Formula, Space group, System, Method, Remark, Result
Ca2YN2, R-3m, -, DFT (r2SCAN), -, crystal density 3.28 g/cc; energy above the convex hull of competing phases 13 meV atom⁻¹; cohesive energy of the solid 4.88 eV atom⁻¹; DOS at the Fermi level 0.14 per eV per atom
tetragonal SrAc2H4S2, "I4/mmm, tetragonal", -, DFT (r2SCAN), -, bulk elastic modulus 59 GPa
trigonal CoGaTe3, "P-3m1, trigonal", -, r2SCAN+rVV10, -, bulk elastic modulus 40 GPa
Sr2Si5N8, Pmn21, -, DFT (r2SCAN), -, volume 12.1 A^3/atom
HfB2O5, P21, -, hybrid DFT (HSE06), -, computed min. direct gap 6.20 eV; computed energy gap including spin-orbit interaction 6.17 eV
trigonal NaPrSnSe3, "P3m1, trigonal", -, r2SCAN+rVV10, 4f moments left out, magnetic moment per atom 0.00 μB per atom
tetragonal LiGaGe2N4, "I-42m, tetragonal", temperature: 300, r2SCAN+rVV10, -, "κ_L along the highest-κ direction at 300 K (r2SCAN, BTE) 81.25 W/(m·K); average LTC at 300 K excluding isotope scattering, from r2SCAN Boltzmann transport calculations 91.66 W/(m·K); 4-phonon to total scattering rate ratio for heat-carrying modes (phonon BTE, r2SCAN, 300 K) 1.6 %; phonon mean-free-path at a normalised accumulated thermal conductivity of 0.5 at 300 K (Peierls–Boltzmann equation, r²SCAN) 254.2 nm; κ_lat along the a axis at 300 K from the phonon Boltzmann equation in r2SCAN 81.25 W/(m·K); κ_lat,b (300 K, BTE, r2SCAN) 81.25 W/(m·K)"
hexagonal Ra3AlN3, "P63/m, hexagonal", temperature: 300, Boltzmann equation in r2SCAN, without scattering by electrons, "isotropic average of the lattice thermal conductivity at 300 K at the r2SCAN level 2.11 W/(m·K); lowest directional κ_L at 300 K (r2SCAN, phonon BTE) 1.47 W/(m·K); κ_ph anisotropy ratio (max/min, 300 K, r2SCAN-BTE) 2.31"
CaInSn, P63/mmc, -, DFT (PBEsol), -, ΔH_f -0.48 eV atom⁻¹
orthorhombic Cs2SnCl4, "Fmm2, orthorhombic", -, r2SCAN+rVV10, -, rigidity modulus 5 GPa; Young's modulus E 13 GPa
orthorhombic HfW2O8, "Pma2, orthorhombic", -, DFT (r2SCAN), -, volume 13.3 A^3/atom
orthorhombic ThHfSnO6, "Pna21, orthorhombic", -, DFT (r2SCAN), -, ΔH_f -3.24 eV atom⁻¹
monoclinic MgCd2ZnSb4, "P21, monoclinic", "temperature: 600, bands: hse06, carriers: electrons, doping: 19", phonons at Γ and the response to a field (r2SCAN), -, zero-frequency dielectric constant ε(0) given to AMSET 26.1; effective polar optical phonon energy 14 meV
rhombohedral MgAl2TiO6, "R3, rhombohedral", temperature: 300, Boltzmann equation in r2SCAN+U, -, "average lattice thermal conductivity at 300 K from the Boltzmann transport equation with r2SCAN+U 14.63 W/(m·K); κ_lat along the lowest-conductivity axis (T = 300 K, BTE, r²SCAN+U) 14.25 W/(m·K); ratio of maximum to minimum directional lattice thermal conductivity at 300 K from the Boltzmann transport equation with r2SCAN+U 1.08; average frequency-normalised phonon broadening at 300 K from r2SCAN+U Boltzmann transport calculations 1.28 %; off-diagonal share of the phonon thermal conductivity at 300 K in an r2SCAN+U BTE calculation 3.48 %"
orthorhombic Ba2Pb2Mn3O10, "Cmce, orthorhombic", -, r2SCAN+U, -, ΔH_f -2.10 eV atom⁻¹
orthorhombic PdSnS, "Pca21, orthorhombic", temperature: 300, "Boltzmann equation in PET-MAD, on a structure that the potential relaxed and DFT didn't", -, "κ_C/(κ_P + κ_C) at 300 K (phonon BTE, ML potential) 1.00 %; relative contribution of four-phonon processes to the scattering of heat-carrying modes at 300 K, from the Boltzmann transport equation with a machine-learned potential 4.0 %; κ-weighted median phonon MFP (MLIP, BTE, 300 K) 107.7 nm; 300 K lattice thermal conductivity (LTC) along a from the Peierls–Boltzmann equation using a machine-learned potential 10.92 W/(m·K); lattice contribution to the thermal conductivity along b at 300 K (Boltzmann transport, ML interatomic potential) 9.19 W/(m·K); c-axis κ_lat at 300 K from Boltzmann transport with a machine-learned force field 11.69 W/(m·K)"
Si2(CN2)N2, Aea2, -, "r2SCAN, static, by perturbation theory", -, powder-averaged static SHG coefficient 0.78 pm/V; maximum static SHG coefficient for parallel polarizations 1.19 pm/V
rhombohedral YAgO2, "R-3m, rhombohedral", -, DFT (r2SCAN), -, high-frequency dielectric constant ε_∞ (r2SCAN) 4.60
orthorhombic Cs2HgCl4, "P21212, orthorhombic", -, r2SCAN+rVV10, -, rigidity modulus 6 GPa; Young's modulus E 14 GPa
monoclinic Ti2B3O8, "C2, monoclinic", -, r2SCAN+U, -, bulk elastic modulus 234 GPa
orthorhombic Sc2PdPtBiSb, "I212121, orthorhombic", -, hybrid DFT (HSE06), -, ΔH_f -1.19 eV atom⁻¹
orthorhombic La2NiTe6, "Amm2, orthorhombic", -, DFT (r2SCAN), -, magnetic moment per atom 0.00 μB per atom
hexagonal LuHf3Be4Ge3Si, "P-6m2, hexagonal", (10-11) face, DFT (r2SCAN), -, γ_surf 2.04 J m-2
MgZn2As2, P42/nmc, -, DFT (r2SCAN), -, magnetic moment per atom 0.00 μB per atom
tetragonal La2ZnGaN2, "P4mm, tetragonal", -, DFT (r2SCAN), -, ΔH_f -1.03 eV atom⁻¹
hexagonal TbPdAs, "P63mc, hexagonal", -, DFT (r2SCAN), -, volume 19.9 A^3/atom
monoclinic Cs2Cd2Te3, "C2/c, monoclinic", -, r2SCAN+rVV10, -, volume 40.6 A^3/atom
rhombohedral Ca4ZrN3, "R-3m, rhombohedral", -, DFT (r2SCAN), -, rigidity modulus 26 GPa; Young's modulus E 68 GPa
hexagonal Hf2VB6, "P6/mmm, hexagonal", -, "r2SCAN+rVV10, with independent particles", -, film k at 248 nm 1.97; film refractive index at 248 nm 2.34
orthorhombic GdBiFe2O6, "Pmc21, orthorhombic", "gap: HSE06, wavelength: 589, thickness: 500", r2SCAN with independent particles and HSE06's gap, -, spread of the absorption onset energy E_onset between polarisations 0.02 eV; absorption coefficient at 589 nm 0.00 per μm; photovoltaic efficiency limit for an absorber thickness of 500 nm 1.3 %; ion-clamped dielectric constant within the independent-particle approximation (IPA) 5.82; ν_d 14.5
monoclinic Mo2SiTeSe5, "P2, monoclinic", -, r2SCAN+rVV10, -, volume 27.0 A^3/atom
monoclinic BaPd5Sb4, "C2/m, monoclinic", -, DFT (r2SCAN), -, rigidity modulus 16 GPa; Young's modulus E 45 GPa